DFT results

[rigid-ion Morse (force field)] SrMg₃O₄ [#221]: mean atomic volume = 12.0 Å3/atom
[PET-MAD-S 1.6 (machine-learned potential)] YScAl₂N₄ [#166]: mean atomic volume = 10.6 Å3/atom